First-principles data

amorphous mixed oxide of indium, gallium and zinc in the atomic proportions 1:1:2, In atom (bonded to 5 O; 3.43 Å from the defect) at interstitial H (charge -1; as a hydroxyl; nearest metals Zn at 2.5 Å, Zn at 2.6 Å, Ga at 2.9 Å, In at 3.4 Å and Ga at 3.5 Å) by r2SCAN (remark: such values missed their lab check, which had only other elements; a learned potential made the glass; metals trap two of the electrons, and in HSE06 such forms are almost never as stable as charge +1) → ¹¹⁵In quadrupolar coupling constant C_Q -149 MHz, EFG tensor asymmetry 0.12
InSb (F-43m), slip by 1/2[1-10] on (111), in the shuffle set, under 2% tensile biaxial strain in the plane by HSE06 on r2SCAN geometries (remark: not checked against measurements; the cell has little or no gap) → unstable SFE with out-of-plane relaxation only 805 mJ/m²
gas-phase reaction AlH2(SH) → AlH + H2S by ωB97M-V//PBE0-D3(BJ) (remark: not checked against measurements) → enthalpy of activation at 298 K (one step) 284.4 kJ/mol, one-step free-energy barrier, ΔG‡, at T = 298 K and p = 1 bar 282 kJ/mol, one-step free-energy barrier, ΔG‡, at T = 500 K and p = 1 bar 280 kJ/mol, one-step free-energy barrier, ΔG‡, at T = 700 K and p = 1 bar 279 kJ/mol
4H-SiC, Li replacing C (Li_{C}), 4H phase, Li displaced from the quasi-cubic C site into an interstitial-vacancy-like geometry, -1 charge state, 1×10²⁰ defects per cm³, without phonon-electron scattering, isotropic average by PBEsol (partly with r2SCAN force constants) + T-matrix and Boltzmann transport (remark: the same calculation in r2SCAN missed its lab check on dopants that give free carriers; the defect's scattering is probably a little low; from a small supercell, whose images affect the defect strongly) → 300 K lattice thermal conductivity with phonon MFPs boundary-limited to 20 nm 20.8 W/(m K), 300 K lattice thermal conductivity with phonon MFPs boundary-limited to 100 nm 41.0 W/(m K), 300 K lattice thermal conductivity with phonon MFPs boundary-limited to 1000 nm 81.2 W/(m K)
aqueous cleavage of the Ge-Ge bond of GeH2(GeH3)-GeH3 (a cluster model of germanium) by HF with H3O⁺, 3 extra explicit H2O, [preassociated etchant] = 1 M, direct route, no adduct by ωB97M-V/SMD//B3LYP-D4 (remark: this method missed its lab check; ωB97M-V's barriers for Ge and SiGe are far above those from measured etch rates) → gas-phase electronic energy component of the Gibbs free energy of activation at 25 °C 206.6 kJ/mol, continuum solvation contribution to ΔG‡ at 25 °C -84.2 kJ/mol, ΔZPVE term in ΔG‡ (25 °C) 0.9 kJ/mol, thermal enthalpy part of the Gibbs energy barrier at 25 °C 1.6 kJ/mol, ΔG‡ − ΔH‡ at 25 °C (entropic term, −TΔS‡) 50.8 kJ/mol
hydrogen-terminated Ge(001)-2×1 surface, reaction Ge2H6(g) + H* → GeH3* + GeH4(g) (exchange with a surface group; the molecule's Ge atom gives one of its own H atoms to the leaving group, and takes the surface's) at a surface Ge atom, surface cell area 2.56 nm² by ωB97M-V//r2SCAN+rVV10 (remark: not checked against measurements) → pre-reaction adsorption energy, negative when bound -0.51 eV, reaction energy ΔE, separated reactants → separated products -0.30 eV, energy of the adsorbed products relative to the separated reactants, before desorption -0.59 eV, desorption energy E_des (gaseous product) 0.29 eV
monoclinic ZrO₂, C–vacancy defect pair (C_{O}–Vac_{O}), lowest-energy configuration for each charge state by HSE06 (remark: not checked against measurements) → lowest eigenvalue of the elastic dipole tensor in charge state -2, with the Fermi level at the VBM (positive for lattice expansion) 1.6 eV, intermediate principal value of the force dipole tensor (elastic dipole, positive for dilation of the crystal) in the -2 charge state, EF at the valence band top 4.6 eV, largest elastic dipole eigenvalue at charge -2, Fermi energy at the valence-band maximum (positive if the lattice expands) 14.4 eV
wurtzite Zn₀.₆₇Mg₀.₃₃O doped with 8.33% Ca on the cation sites, zero stress, one Zn₂₈Mg₁₆Ca₄O₄₈ special quasirandom structure (SQS), single-domain by HSE06 (remark: not checked against measurements) → piezoelectric constant e33 1.47 C/m², piezoelectric constant e31 -0.58 C/m², piezoelectric constant e15 -0.41 C/m², effective piezoelectric stress coefficient e31,f of a clamped film -1.44 C/m²
SiI₂N(C(CH₃)(NCH₃))(CH₃) on Si-terminated NiSi₂(111) by rev-vdW-DF2 → shortest N–Si bond length between adsorbate and surface 1.87 Å, shortest Si–Ni bond length between adsorbate and surface 2.28 Å, nearest-neighbour distance from adsorbate Si to surface Si 2.46 Å, maximum C-N bond length within the adsorbate 1.47 Å, internal C-C bond length of the adsorbate 1.50 Å, intramolecular N–Si bond length of the adsorbed species 1.84 Å
gaseous IrClBr, name: bromochloroiridium by ωB97M-V//ωB97X-D3(BJ) → Ir 5d character of the excess-electron orbital in the relaxed anion 93 %, rms radius of the added electron's orbital at the anion equilibrium geometry 1.2 Å
bilayer of α-In2Se3-type Ga2Se3 (fourfold side down) in AbBcA BaAcB stacking, stacking sequence read from the bottom up, capital letters denote anions by HSE06 on r2SCAN+rVV10 geometries (remark: not checked against measurements) → theoretical VBM–CBM gap 0.61 eV
a parallel bilayer of InSe in AbbA BccB stacking, at +2% biaxial strain, sites lettered from the bottom, anions in capitals by LDA (remark: not checked against measurements) → VBM relative to the vacuum level above -5.702 eV, E_CBM w.r.t. the vacuum above the top surface -4.962 eV
amorphous In-Zn-O with In:Zn = 1:5, O atom (bonded to 1 In and 2 Zn at 1.92 to 2.11 Å), pristine structure from quench run 1 by LAK on r2SCAN geometries (remark: such values missed their lab check; a learned potential made the glass) → ¹⁷O quadrupolar coupling constant C_Q 3.62 MHz
CH₂C(C)CH₂/Al₃Ta(110) (Al-terminated) by rev-vdW-DF2 (remark: this method missed its lab check) → formation energy relative to CH₄(g) and H₂(g) 4.46 eV
OH-terminated amorphous SiO₂ (4.1 OH/nm²), reaction O-Si(nPr)(OMe)2* + H2O → O-Si(nPr)(OH)(OMe)* + MeOH (co-reactant's ligand exchange; following O-H* + Si(nPr)(OMe)3 → O-Si(nPr)(OMe)2* + MeOH; the grafted Si is bonded to one O of the surface), surface cell area 1.45 nm² by rev-vdW-DF2//r2SCAN+rVV10 (remark: not checked against measurements; one patch of a glass that a learned potential made) → pre-reaction adsorption energy, negative when bound -0.32 eV, reaction energy ΔE, separated reactants → separated products 0.17 eV, reaction energy at the most stable site found, from separated reactants to separated products 0.13 eV, energy of the adsorbed products relative to the separated reactants, before desorption -0.12 eV, desorption energy E_des (gaseous product) 0.29 eV
gas-phase reaction CoCp2 + H2O → CoCp(OH) + CpH by PBE0-D3(BJ) (remark: a ground state's spin is unsure) → absolute value of the TS imaginary frequency 1075 1/cm, TS O-H bond distance (cleaving bond) 1.349 Å, TS Co-C bond distance (cleaving bond) 3.049 Å, d(C-H) of the forming bond in the transition state 1.291 Å, d(Co-O) of the forming bond in the transition state 1.869 Å
a-HfO₂ with a surface OH coverage of 6.7 per nm², reaction O-H* + HfCl4 → O-HfCl3* + HCl at a full inhibitor layer of ethanethiol (bound by EtSH + OH* → C2H5S* + H2O; 3.3 per nm²), in-plane cell area 1.19 nm², pressure of the gas 10 Pa by transition-state theory on rev-vdW-DF2//r2SCAN+rVV10 (remark: not checked against measurements; from a constrained structure, not a true saddle; one patch of a glass that a learned potential made; the separated products may be too high; with estimated vibrations) → log10(r_net / s⁻¹) per site at 150 °C, competing reactions neglected 4.1, log10(r_net / s⁻¹) per site at 250 °C, competing reactions neglected 3.9, log10(r_net / s⁻¹) per site at 350 °C, competing reactions neglected 3.4
orthorhombic antipolar HfO₂ (space group No. 61, Pbca) containing zinc on 9.38% of its cation sites and charge-balancing oxygen vacancies on 4.69% of its O sites, fully relaxed, single Hf₂₉Zn₃O₆₁ SQS by LDA (remark: not checked against measurements) → energy above the polar orthorhombic phase (Pca2_1) -11.4 meV per formula unit
CH₃CC adsorbed on the Al/Ni-terminated NiAl(110) surface by r2SCAN+rVV10//rev-vdW-DF2 (remark: the same calculation in rev-vdW-DF2 missed its lab check) → formation energy relative to CH₄(g) and H₂(g) 3.80 eV
NH₂⁻ formation via Co atom loss upon electron attachment to gas-phase Co(NH₂) by B2GP-PLYP-D3(BJ)//ωB97X-D3(BJ) (remark: not checked against measurements) → thermochemical onset at 0 K 1.66 eV
clean MgO(100), surface Mg atom (bonded to 5 O, and to O of the adsorbate; level with the adsorbate-free surface's top heavy atom; one of 3 alike) beside intact adsorbed W(CO)6, surface coverage 0.71 nm⁻² by r2SCAN on r2SCAN+rVV10 geometries → Bader atomic charge q(Mg) in the electronic ground state 1.69 e, Q_Bader of Mg (final state, incl. core-hole charge) 2.29 e, range (max − min) of Mg 2p3/2 shifts over like atoms in the initial-state approximation 0.06 eV
GaAs, Mn replacing Ga (Mn_{Ga}), defect density 1e20 cm-3, -1 charge state, 5 unpaired spins, electron-phonon scattering not included by PBEsol (partly with r2SCAN force constants) + T-matrix and Boltzmann transport (remark: the same calculation in r2SCAN missed its lab check on dopants that give free carriers; the defect's scattering is probably a little low; leaves out scattering by the defect's spin or reorientation) → mean defect-induced phonon scattering rate at 0.5 THz 0.038 ns⁻¹, mean defect-induced phonon scattering rate at 1 THz 0.88 ns⁻¹, mean defect-induced phonon scattering rate at 1.5 THz 13 ns⁻¹, mean defect-induced phonon scattering rate at 2 THz 47 ns⁻¹, mean defect-induced phonon scattering rate at 3 THz 35 ns⁻¹, mean defect-induced phonon scattering rate at 4 THz 3.9 ns⁻¹
polar orthorhombic (Pca21) HfO2 with In on 6.25% of the cation sites and compensating vacancies on 1.56% of the O sites, stress-free, one quasi-random Hf30In2O63 cell, single domain, axis 1 the long one and 3 along the polarization as counted from fluorite by PBEsol (remark: not checked against measurements) → piezoelectric constant e33 -1.14 C/m², piezoelectric constant e31 -1.38 C/m², piezoelectric constant e32 -1.19 C/m², piezoelectric constant e15 -0.14 C/m², piezoelectric constant e24 0.64 C/m²
gaseous CuMe, name: methylcopper by ωB97M-V//ωB97X-D3(BJ) → Cu 4s character of the excess-electron orbital in the relaxed anion 58 %, C 2p character of the excess-electron orbital in the relaxed anion 13 %, C 2s character of the excess-electron orbital in the relaxed anion 4 %, Cu 3d character of the excess-electron orbital in the relaxed anion 4 %, share of the attached electron's orbital in the relaxed anion not accounted for by the isolated atoms' occupied shells 21 %, rms radius of the added electron's orbital at the anion equilibrium geometry 2.9 Å
bare Cu(111), C atom (bonded to 2 H, C and Al; one of 2 alike) of intact adsorbed AlEt3, coverage 1.14 per nm² by RPBE ΔSCF on r2SCAN+rVV10 geometries (remark: its lab check passed, but had no case like this) → carbon 1s electron binding energy below the Fermi level after calibration against a single experimental peak 283.10 eV
bare GaN(101̄0), reaction NH2N(CH3)2(g) → NH2* + N(CH3)2* (dissociative adsorption; NH2 goes to the N atom and N(CH3)2 to the Ga atom) at two top atoms that surface each other across a trough (bare Ga and bare N), surface cell area 1.32 nm² by transition-state theory on HSE06-D3(BJ)//r2SCAN+rVV10 (remark: r2SCAN+rVV10 missed its lab check on barriers) → log10(rate/s⁻¹) per free site from the gas at 1 Torr, 700 °C -1.8, log10(rate/s⁻¹) per free site from the gas at 1 Torr, 900 °C -1.2, log10(rate/s⁻¹) per free site from the gas at 1 Torr, 1100 °C -0.7, base-10 logarithm of the rate constant (s⁻¹) at 700 °C, with the adsorbed state as the initial state 0.3, base-10 logarithm of the rate constant (s⁻¹) at 900 °C, with the adsorbed state as the initial state 2.8, base-10 logarithm of the rate constant (s⁻¹) at 1100 °C, with the adsorbed state as the initial state 4.6
the gas-phase dissociative ionization e⁻ + GeCl2(PH3) → GeCl(PH3)⁺ + Cl + 2 e⁻ by CCSD(T)//ωB97X-D3(BJ) (remark: not checked against measurements) → thermochemical onset at 0 K 10.49 eV
gas-phase reaction SnCl4 + NH3 → SnCl3(NH2) + HCl by ωB97M-V//PBE0-D3(BJ) (remark: not checked against measurements) → ΔrH(298 K) 66.8 kJ/mol, reaction Gibbs energy, ΔrG, at T = 298 K and p = 1 bar 60 kJ/mol, reaction Gibbs energy, ΔrG, at T = 500 K and p = 1 bar 55 kJ/mol, reaction Gibbs energy, ΔrG, at T = 700 K and p = 1 bar 50 kJ/mol
amorphous InGaZnO4 of low density (4.75 g/cm³), Zn atom (bonded to 4 O; 2.78 Å from the defect) at an O vacancy (charge 0; the missing O was bonded to 1 Ga and 2 Zn; nearest metals Ga at 1.5 Å, Zn at 1.7 Å, Zn at 2.8 Å, In at 3.1 Å and Ga at 3.6 Å) by r2SCAN (remark: such values missed their lab check; a learned potential made the glass) → zinc-67 quadrupolar coupling C_Q 26.7 MHz, EFG tensor asymmetry 0.73
PtGe₂ (Pnnm), lattice parameters ordered b > a > c by r2SCAN + Boltzmann transport with electron-phonon scattering (remark: this method missed its lab check) → electrical resistivity due to phonon scattering at 295 K, current along a 32.0 uOhm cm, phonon-limited electrical resistivity along b at 295 K 18.4 uOhm cm, c-axis phonon-limited resistivity at 295 K 39.6 uOhm cm, 295 K lattice-scattering resistivity ρph (harmonic mean over the three principal axes) 27.1 uOhm cm, carrier mean free path of the electrons at 295 K, as the ρλ product over the electron-phonon resistivity 6.06 nm
the reaction CH2C(C)O* → CHC(C)O* + H* on Rh(211) by harmonic transition-state theory on r2SCAN+rVV10//rev-vdW-DF2 (remark: the same calculation in rev-vdW-DF2 missed its lab check on barriers; the slab's lower magnetic state isn't used) → log10 k_fwd (s⁻¹) at 200 °C 6.3, log10 k_fwd (s⁻¹) at 300 °C 7.6, log10 k_fwd (s⁻¹) at 400 °C 8.6, log10 of the site-normalized backward rate constant in s⁻¹ at unit coverages, 300 °C 6.6
Re(0001) with a terrace F coverage of 3.8 nm⁻², etch step *ReF + *F → ReF2(g) (the Re is an adatom, and takes F from the terrace), surface unit cell of 1.05 nm² by r2SCAN+rVV10 → change in zero-point energy from initial state to transition state -0.02 eV